crystal & symmetry & case & measured & theory & remark & calculated bandgap [eV] \\
\hline
VFeCoIn & F-43m & - & - & optB88-vdW+SOC & not the ground state & 0.00 \\
NaCuF2 & R-3m & - & - & GW (G0W0@HSE06) & - & 5.08 \\
K3SbTe3 & R3m & - & - & evGW0@PBEsol & - & 1.97 \\
K2NaYI6 & R3 & - & - & GW (G0W0@r2SCAN) & - & 5.89 \\
Au3NbSeTe3 & R3m & - & - & TPSSh & - & 1.52 \\
YNaSTe & Cmmm & - & - & DD-r2SCANH & - & 2.31 \\
MgInAlTe4 & I-4 & - & - & mTASK & - & 2.49 \\
Li2NaInCl6 & R3 & - & - & HSE & - & 5.14 \\
HfPbGe2O8 & Cmmm & - & - & r2SCAN0 & - & 3.60 \\
NaInSe2 & I-42d & on the lattice of NaGaSe2 & - & vdW-DF-cx & - & 1.70 \\
Hf3ZrV2N6 & P-6m2 & on the lattice of Hf3ZrNb2N6 & - & HSE & - & 0.00 \\
BeZnS2 & R3m & +1.6% biaxial strain in the (0001) plane, other dimensions held & - & HSE & - & 4.05 \\
trigonal Se & P3121 & -1% biaxial strain in the (10-10) plane & unstrained Se (hexagonal, P3121): band gap = 1.74 eV (300 K, direct) & EV93 & - & 1.19 \\
TiRhAl4 & Cmmm & - & - & HSE & - & 0.00 \\
MnCoRhSn & Pmmm & - & - & HSE & doubtful: it relaxed to a cell whose proportions differ from the given one's by over 8% & 0.00 \\
Hf3Ru2Cu & P4/mmm & - & - & HISS+SOC & - & 0.00 \\